Relaxed structures from a DFT study of interstitial Ag at the 90° Shockley partial in Ge (Fd-3m)

They can include metastable forms and reference structures, such as a clean host or a free molecule. Learned potentials proposed many of the starting structures, and made any amorphous part.

The defect in the dipole's cell (AgGe576, charge -3), relaxed in r2SCAN:
577
Lattice="19.6782 -19.7375 0.0104 21.9969 19.7375 -0.0297 0 0 16.0607" pbc="T T T"
Ge 20.512 -16.858 0.013
Ge 22.792 -16.019 0.01
Ge 15.735 -13.577 0.016
Ge 22.699 -13.561 0.011
Ge 18.051 -12.748 0.016
Ge 24.977 -12.691 0.008
Ge 11.023 -10.279 0.012
Ge 18.014 -10.284 0.013
Ge 24.95 -10.249 0.007
Ge 20.333 -9.468 0.012
Ge 20.354 -7.012 0.014
Ge 27.269 -6.988 0.001
Ge 15.731 -6.153 0.004
Ge 22.669 -6.194 0.011
Ge 29.577 -6.185 0.019
Ge 15.83 -3.686 0.004
Ge 22.758 -3.746 0.017
Ge 29.609 -3.739 0.032
Ge 3.83 -2.879 0.007
Ge 18.199 -2.88 0.008
Ge 25.066 -2.924 0.013
Ge 25.319 -0.499 0.03
Ge 18.511 -0.43 0.011
Ge 1.139 0.413 0.025
Ge 20.84 0.412 -0.002
Ge 35.525 2.806 0
Ge 21.151 2.863 -0.001
Ge 14.358 3.014 0.011
Ge 23.498 3.693 0
Ge 30.616 3.654 0.046
Ge 37.826 3.694 -0.004
Ge 16.662 3.757 0
Ge 16.724 6.193 0
Ge 23.615 6.155 -0.006
Ge 30.674 6.151 0.012
Ge 19.03 6.998 -0.007
Ge 25.956 6.97 -0.004
Ge 33.025 6.963 -0.014
Ge 19.051 9.446 -0.007
Ge 25.986 9.44 -0.012
Ge 14.464 10.249 0.016
Ge 21.354 10.276 -0.015
Ge 28.318 10.262 -0.001
Ge 14.44 12.68 0.048
Ge 21.318 12.733 -0.02
Ge 28.292 12.739 -0.02
Ge 16.731 13.492 -0.02
Ge 23.623 13.56 -0.024
Ge 23.525 16.021 -0.026
Ge 18.904 16.829 -0.021
Ge 31.923 -2.985 0.133
Ge 3.502 -0.415 0.072
Ge 7.95 0.451 0.06
Ge 13.919 0.636 0.27
Ge 32.493 -0.641 0.642
Ge 11.599 0.648 1.297
Ge 34.804 -0.628 1.728
Ge 11.042 3.001 1.834
Ge 12.195 -6.083 1.943
Ge 12.234 -3.58 1.866
Ge 28.716 -0.44 1.928
Ge 8.72 7.071 1.934
Ge 17.053 -16.861 2.021
Ge 19.345 -16.02 2.023
Ge 19.236 -13.563 2.02
Ge 26.129 -13.525 1.998
Ge 14.509 -12.794 2.022
Ge 21.538 -12.737 2.017
Ge 14.504 -10.299 2.009
Ge 21.5 -10.282 2.015
Ge 28.38 -10.245 1.982
Ge 16.839 -9.465 2.023
Ge 30.694 -9.491 1.999
Ge 9.84 -9.436 2.021
Ge 23.802 -9.445 2.017
Ge 30.686 -7.072 2.007
Ge 16.869 -6.986 2.024
Ge 23.823 -6.997 2.017
Ge 9.845 -6.93 2.003
Ge 19.211 -6.175 2.025
Ge 26.132 -6.177 2.01
Ge 5.034 -3.689 2.019
Ge 19.312 -3.709 2.031
Ge 26.212 -3.729 2.009
Ge 35.227 -3.019 1.998
Ge 21.653 -2.882 2.025
Ge 28.517 -2.904 2.036
Ge 7.354 -2.828 2.033
Ge 14.672 -2.817 1.993
Ge 21.887 -0.422 2.035
Ge 17.485 0.416 2.045
Ge 24.223 0.405 2.007
Ge 39.383 0.414 1.985
Ge 24.637 2.848 2.002
Ge 4.271 2.886 2.01
Ge 17.722 2.872 2.012
Ge 34.174 3.531 1.998
Ge 27.039 3.643 2.007
Ge 20.042 3.698 2.011
Ge 6.515 3.771 1.975
Ge 13.272 3.895 1.992
Ge 27.126 6.124 1.996
Ge 34.17 6.055 1.99
Ge 20.152 6.155 2.002
Ge 13.301 6.301 2.005
Ge 29.486 6.932 2.039
Ge 15.613 7.029 2.009
Ge 22.471 6.988 2.001
Ge 29.506 9.432 2.008
Ge 15.616 9.455 2.018
Ge 22.504 9.451 1.996
Ge 17.91 10.271 2.003
Ge 24.825 10.277 1.994
Ge 17.873 12.712 2.001
Ge 24.799 12.744 1.988
Ge 20.158 13.55 1.991
Ge 27.118 13.58 1.99
Ge 20.059 16.001 1.985
Ge 22.336 16.843 1.983
Ge 22.029 19.305 1.995
Ge 32.975 -6.278 2.09
Ge 32.959 -3.855 2.141
Ge 15.174 -0.388 2.081
Ge 4.677 0.436 2.078
Ge 31.71 2.762 2.102
Ge 7.088 -0.355 2.186
Ge 31.05 0.347 2.365
Ge 11.747 -0.36 3.599
Ge 35.788 0.353 3.82
Ge 11.127 -2.764 3.903
Ge 38.194 -0.442 3.934
Ge 27.64 0.375 3.95
Ge 9.89 3.857 3.856
Ge 9.876 6.28 3.918
Ge 20.519 -16.854 4.029
Ge 22.797 -16.012 4.028
Ge 15.732 -13.587 4.022
Ge 22.694 -13.562 4.024
Ge 18.051 -12.752 4.027
Ge 24.98 -12.728 4.018
Ge 11.005 -10.309 4.022
Ge 18.022 -10.286 4.024
Ge 24.94 -10.285 4.019
Ge 20.342 -9.463 4.025
Ge 27.232 -9.465 4
Ge 13.333 -9.436 4.011
Ge 20.371 -7.002 4.025
Ge 27.231 -7.039 4.013
Ge 13.347 -6.932 3.983
Ge 29.541 -6.299 4.009
Ge 22.69 -6.169 4.025
Ge 8.68 -6.057 4.021
Ge 15.704 -6.137 4.03
Ge 29.559 -3.893 4.014
Ge 36.336 -3.776 4.032
Ge 15.778 -3.657 4.039
Ge 22.789 -3.713 4.024
Ge 8.672 -3.537 4.01
Ge 3.803 -2.886 4.018
Ge 18.166 -2.873 4.042
Ge 25.111 -2.889 4.019
Ge 3.483 -0.422 4.026
Ge 25.323 -0.432 4.005
Ge 1.157 0.422 4.005
Ge 28.16 2.803 4.039
Ge 35.498 2.824 3.974
Ge 14.298 2.906 3.975
Ge 21.156 2.861 4.02
Ge 7.626 3.016 4.009
Ge 16.61 3.706 4.014
Ge 23.504 3.694 4.011
Ge 37.818 3.682 3.99
Ge 16.706 6.157 4.012
Ge 23.621 6.16 4.007
Ge 32.999 6.921 4.008
Ge 19.015 6.977 4.008
Ge 25.964 6.98 3.999
Ge 12.163 7.073 4.01
Ge 19.043 9.427 4.004
Ge 12.155 9.491 4.018
Ge 26.004 9.458 3.998
Ge 14.47 10.243 4.032
Ge 21.345 10.266 4.004
Ge 28.338 10.3 4.006
Ge 21.312 12.723 3.998
Ge 28.339 12.792 3.993
Ge 16.723 13.519 4.014
Ge 23.613 13.552 3.994
Ge 23.508 16.01 3.989
Ge 18.904 16.843 3.989
Ge 18.459 -0.42 4.11
Ge 14.034 0.447 4.059
Ge 20.813 0.411 4.068
Ge 30.603 3.568 4.146
Ge 30.647 6.073 4.069
Ge 14.451 12.665 4.063
Ge 31.793 -2.999 4.159
Ge 8.057 0.628 4.29
Ge 31.224 -0.646 4.691
Ge 10.365 0.64 5.331
Ge 28.914 -0.643 5.753
Ge 34.907 -0.454 5.933
Ge 39.364 0.407 5.941
Ge 10.926 2.981 5.862
Ge 17.026 -16.867 6.033
Ge 19.328 -16.031 6.036
Ge 19.228 -13.57 6.037
Ge 26.127 -13.51 6.039
Ge 14.554 -12.748 6.031
Ge 21.532 -12.743 6.035
Ge 14.526 -10.271 6.015
Ge 21.494 -10.287 6.035
Ge 28.387 -10.256 6.001
Ge 16.858 -9.452 6.031
Ge 23.797 -9.457 6.027
Ge 30.686 -9.456 6.033
Ge 9.835 -9.447 6.032
Ge 16.885 -6.982 6.026
Ge 23.815 -7.009 6.032
Ge 30.678 -7.035 6.041
Ge 9.841 -6.941 6.024
Ge 19.226 -6.171 6.033
Ge 26.121 -6.202 6.024
Ge 12.187 -6.094 6.006
Ge 26.18 -3.766 6.029
Ge 5.018 -3.707 6.014
Ge 19.334 -3.711 6.033
Ge 12.213 -3.592 5.975
Ge 28.485 -3.022 6.008
Ge 21.68 -2.878 6.037
Ge 35.171 -2.923 6.015
Ge 7.319 -2.823 6.005
Ge 21.968 -0.426 6.046
Ge 24.303 0.417 6.037
Ge 4.276 2.898 6.023
Ge 17.701 2.865 6.028
Ge 24.634 2.868 6.024
Ge 13.236 3.742 5.992
Ge 20.032 3.692 6.022
Ge 27.007 3.681 6.024
Ge 34.318 3.657 6.023
Ge 6.524 3.793 6.037
Ge 34.231 6.134 6.012
Ge 13.271 6.187 6
Ge 20.145 6.152 6.018
Ge 27.112 6.151 6.015
Ge 8.735 7.05 5.954
Ge 15.58 6.982 6.019
Ge 22.468 6.981 6.014
Ge 29.466 6.96 6.043
Ge 15.601 9.418 6.031
Ge 22.502 9.443 6.01
Ge 29.497 9.448 6.017
Ge 17.9 10.242 6.011
Ge 24.822 10.267 6.005
Ge 17.875 12.684 6.005
Ge 24.793 12.732 5.999
Ge 20.153 13.552 6.003
Ge 27.108 13.566 5.997
Ge 20.063 16.01 5.998
Ge 22.343 16.85 5.997
Ge 22.049 19.317 5.979
Ge 32.98 -6.265 6.073
Ge 32.949 -3.842 6.118
Ge 14.62 -2.819 6.07
Ge 6.809 -0.386 6.116
Ge 4.509 0.431 6.058
Ge 17.291 0.424 6.109
Ge 31.995 2.79 6.125
Ge 14.873 -0.351 6.207
Ge 32.623 0.376 6.393
Ge 10.225 -0.389 7.606
Ge 10.846 -2.801 7.908
Ge 27.942 0.343 7.863
Ge 36.041 0.373 7.92
Ge 9.891 3.843 7.903
Ge 20.513 -16.856 8.043
Ge 22.793 -16.018 8.041
Ge 15.738 -13.571 8.045
Ge 22.701 -13.56 8.041
Ge 18.055 -12.74 8.047
Ge 24.978 -12.691 8.038
Ge 11.009 -10.301 8.041
Ge 18.023 -10.273 8.044
Ge 24.951 -10.249 8.037
Ge 13.344 -9.457 8.026
Ge 20.344 -9.452 8.044
Ge 27.251 -9.429 8.011
Ge 13.373 -6.968 7.999
Ge 20.374 -6.99 8.044
Ge 27.27 -6.99 8.031
Ge 15.726 -6.159 8.036
Ge 22.698 -6.163 8.043
Ge 29.577 -6.188 8.048
Ge 8.611 -6.143 8.029
Ge 36.33 -3.799 7.994
Ge 8.525 -3.666 8.015
Ge 15.826 -3.69 8.036
Ge 22.805 -3.702 8.047
Ge 3.829 -2.876 8.037
Ge 18.198 -2.881 8.041
Ge 25.138 -2.877 8.04
Ge 18.515 -0.429 8.044
Ge 25.514 -0.432 7.979
Ge 38.348 -0.437 7.98
Ge 20.852 0.412 8.036
Ge 28.211 2.811 7.988
Ge 35.53 2.812 8.031
Ge 7.675 2.918 8.019
Ge 21.153 2.863 8.031
Ge 14.354 3.014 8.043
Ge 23.5 3.695 8.034
Ge 37.831 3.7 8.027
Ge 16.657 3.76 8.031
Ge 30.651 6.085 8.034
Ge 16.721 6.196 8.032
Ge 23.613 6.157 8.025
Ge 9.867 6.264 7.961
Ge 33.001 6.931 8.018
Ge 12.166 7.039 8.003
Ge 19.027 7 8.025
Ge 25.954 6.972 8.026
Ge 19.05 9.447 8.023
Ge 25.984 9.442 8.017
Ge 12.16 9.46 8.012
Ge 14.466 10.242 8.036
Ge 21.352 10.277 8.017
Ge 28.316 10.262 8.028
Ge 21.318 12.734 8.011
Ge 28.29 12.74 8.01
Ge 16.725 13.502 8.001
Ge 23.622 13.563 8.007
Ge 23.526 16.023 8.005
Ge 18.901 16.833 8.002
Ge 29.611 -3.743 8.058
Ge 3.505 -0.413 8.102
Ge 1.144 0.416 8.055
Ge 7.95 0.451 8.09
Ge 30.625 3.585 8.059
Ge 14.442 12.669 8.061
Ge 31.926 -2.99 8.165
Ge 13.903 0.638 8.303
Ge 32.49 -0.643 8.662
Ge 11.591 0.651 9.333
Ge 34.789 -0.64 9.746
Ge 12.23 -3.581 9.895
Ge 11.037 3.004 9.866
Ge 17.056 -16.86 10.05
Ge 19.24 -13.56 10.05
Ge 26.129 -13.525 10.029
Ge 21.542 -12.732 10.047
Ge 14.506 -10.299 10.04
Ge 21.507 -10.275 10.046
Ge 28.379 -10.245 10.014
Ge 30.692 -9.491 10.031
Ge 9.838 -9.438 10.05
Ge 23.809 -9.437 10.048
Ge 30.684 -7.072 10.04
Ge 23.836 -6.986 10.049
Ge 9.842 -6.93 10.031
Ge 26.146 -6.163 10.042
Ge 12.193 -6.084 9.973
Ge 5.031 -3.688 10.049
Ge 26.245 -3.71 10.049
Ge 35.232 -3.028 10.022
Ge 14.668 -2.816 10.022
Ge 21.972 -0.421 10.036
Ge 28.819 -0.442 9.999
Ge 24.352 0.401 10.004
Ge 39.387 0.415 10.006
Ge 4.271 2.886 10.041
Ge 17.72 2.876 10.041
Ge 24.66 2.855 10.028
Ge 34.179 3.533 10.028
Ge 27.054 3.645 10.022
Ge 20.043 3.699 10.042
Ge 6.514 3.77 10.006
Ge 13.268 3.898 10.022
Ge 27.132 6.126 10.021
Ge 34.17 6.053 10.021
Ge 20.151 6.156 10.031
Ge 13.299 6.303 10.036
Ge 15.61 7.033 10.039
Ge 22.471 6.987 10.034
Ge 8.719 7.071 9.965
Ge 22.503 9.45 10.026
Ge 29.507 9.426 10.031
Ge 15.613 9.459 10.047
Ge 17.907 10.274 10.029
Ge 24.823 10.277 10.024
Ge 17.87 12.715 10.022
Ge 24.797 12.744 10.018
Ge 20.156 13.552 10.019
Ge 27.116 13.581 10.019
Ge 20.056 16.003 10.011
Ge 22.334 16.844 10.01
Ge 22.031 19.306 10.02
Ge 19.348 -16.017 10.052
Ge 14.511 -12.794 10.052
Ge 16.842 -9.463 10.054
Ge 16.875 -6.983 10.054
Ge 32.984 -6.311 10.105
Ge 19.22 -6.169 10.055
Ge 32.982 -3.9 10.146
Ge 19.327 -3.702 10.057
Ge 21.677 -2.875 10.054
Ge 28.559 -2.903 10.081
Ge 7.351 -2.827 10.062
Ge 15.169 -0.387 10.107
Ge 4.678 0.437 10.109
Ge 17.479 0.42 10.07
Ge 31.722 2.764 10.122
Ge 29.493 6.923 10.06
Ge 7.089 -0.354 10.216
Ge 31.13 0.355 10.39
Ge 11.742 -0.36 11.63
Ge 35.79 0.347 11.834
Ge 11.124 -2.765 11.933
Ge 9.888 3.859 11.889
Ge 9.874 6.281 11.95
Ge 24.982 -12.725 12.048
Ge 24.944 -10.281 12.05
Ge 27.235 -9.456 12.031
Ge 13.335 -9.433 12.041
Ge 27.239 -7.027 12.049
Ge 13.349 -6.929 12.011
Ge 29.549 -6.286 12.046
Ge 8.679 -6.059 12.05
Ge 8.669 -3.538 12.038
Ge 3.8 -2.886 12.048
Ge 38.198 -0.44 11.954
Ge 1.155 0.422 12.034
Ge 27.702 0.383 12.002
Ge 35.497 2.821 12.006
Ge 14.296 2.907 12.003
Ge 21.167 2.86 12.044
Ge 7.625 3.016 12.04
Ge 16.608 3.71 12.043
Ge 23.518 3.684 12.043
Ge 37.818 3.678 12.02
Ge 16.704 6.162 12.042
Ge 23.627 6.153 12.035
Ge 33.004 6.927 12.037
Ge 19.014 6.979 12.037
Ge 25.972 6.974 12.031
Ge 12.162 7.074 12.042
Ge 19.041 9.429 12.032
Ge 12.155 9.492 12.05
Ge 26.004 9.453 12.024
Ge 21.343 10.266 12.034
Ge 28.339 10.295 12.032
Ge 21.31 12.723 12.027
Ge 28.337 12.789 12.018
Ge 16.725 13.51 12.041
Ge 23.611 13.551 12.024
Ge 23.505 16.009 12.018
Ge 18.907 16.844 12.017
Ge 20.52 -16.854 12.059
Ge 22.797 -16.011 12.059
Ge 15.734 -13.589 12.052
Ge 22.696 -13.56 12.055
Ge 18.052 -12.752 12.056
Ge 11.007 -10.304 12.051
Ge 18.025 -10.285 12.055
Ge 20.346 -9.461 12.054
Ge 20.378 -6.999 12.055
Ge 22.698 -6.164 12.056
Ge 15.708 -6.133 12.059
Ge 29.6 -3.877 12.065
Ge 36.346 -3.789 12.054
Ge 15.782 -3.652 12.064
Ge 22.805 -3.708 12.057
Ge 18.174 -2.87 12.066
Ge 25.13 -2.881 12.055
Ge 3.481 -0.422 12.055
Ge 18.484 -0.417 12.115
Ge 25.377 -0.427 12.055
Ge 14.031 0.448 12.086
Ge 20.853 0.407 12.069
Ge 28.167 2.814 12.065
Ge 30.652 6.082 12.097
Ge 14.47 10.241 12.065
Ge 14.452 12.661 12.095
Ge 31.863 -3.034 12.157
Ge 30.604 3.58 12.157
Ge 8.056 0.627 12.321
Ge 31.318 -0.696 12.636
Ge 10.364 0.64 13.364
Ge 29.015 -0.582 13.81
Ge 10.926 2.981 13.892
Ge 14.531 -10.266 14.045
Ge 28.387 -10.254 14.032
Ge 12.191 -6.089 14.036
Ge 5.017 -3.71 14.042
Ge 12.216 -3.589 14.003
Ge 28.52 -2.967 14.048
Ge 7.318 -2.825 14.037
Ge 34.977 -0.504 13.955
Ge 39.359 0.403 13.971
Ge 13.236 3.742 14.022
Ge 20.036 3.69 14.047
Ge 34.242 6.149 14.038
Ge 13.271 6.187 14.031
Ge 20.147 6.151 14.044
Ge 27.121 6.15 14.049
Ge 22.471 6.977 14.042
Ge 8.734 7.051 13.985
Ge 22.502 9.44 14.037
Ge 29.5 9.456 14.046
Ge 17.901 10.24 14.042
Ge 24.824 10.262 14.035
Ge 17.875 12.681 14.036
Ge 24.793 12.729 14.027
Ge 20.152 13.551 14.033
Ge 27.109 13.562 14.026
Ge 20.061 16.009 14.029
Ge 22.341 16.849 14.028
Ge 22.046 19.316 14.008
Ge 17.024 -16.87 14.064
Ge 19.327 -16.032 14.066
Ge 19.229 -13.571 14.067
Ge 26.126 -13.509 14.069
Ge 14.562 -12.743 14.062
Ge 21.533 -12.742 14.065
Ge 21.497 -10.285 14.065
Ge 23.801 -9.451 14.057
Ge 30.686 -9.456 14.066
Ge 9.84 -9.441 14.062
Ge 16.86 -9.45 14.06
Ge 16.887 -6.98 14.055
Ge 23.823 -7.001 14.064
Ge 30.681 -7.034 14.075
Ge 9.845 -6.937 14.053
Ge 32.985 -6.27 14.113
Ge 19.226 -6.172 14.061
Ge 26.131 -6.178 14.058
Ge 19.333 -3.711 14.059
Ge 26.204 -3.734 14.071
Ge 35.198 -2.96 14.053
Ge 21.675 -2.882 14.064
Ge 14.626 -2.818 14.097
Ge 6.808 -0.387 14.147
Ge 21.96 -0.429 14.066
Ge 4.506 0.43 14.089
Ge 17.31 0.423 14.126
Ge 24.285 0.399 14.072
Ge 31.993 2.81 14.134
Ge 4.276 2.897 14.054
Ge 17.704 2.866 14.053
Ge 24.641 2.851 14.06
Ge 27.014 3.68 14.057
Ge 34.329 3.67 14.055
Ge 6.523 3.793 14.068
Ge 15.579 6.985 14.052
Ge 29.471 6.973 14.071
Ge 15.599 9.424 14.067
Ge 32.965 -3.851 14.156
Ge 14.886 -0.349 14.225
Ge 32.714 0.372 14.352
Ag 30.339 0.907 15.528
Ge 10.225 -0.39 15.637
Ge 10.849 -2.802 15.939
Ge 27.687 0.316 15.872
Ge 9.892 3.843 15.934
Ge 27.25 -9.428 16.04
Ge 13.381 -6.958 16.029
Ge 36.338 -3.814 16.043
Ge 8.527 -3.667 16.046
Ge 38.354 -0.441 16.018
Ge 36.052 0.371 15.952
Ge 28.189 2.8 16.035
Ge 7.675 2.918 16.049
Ge 9.868 6.264 15.991
Ge 12.167 7.038 16.034
Ge 12.162 9.459 16.043
Ge 13.354 -9.44 16.055
Ge 8.614 -6.144 16.06
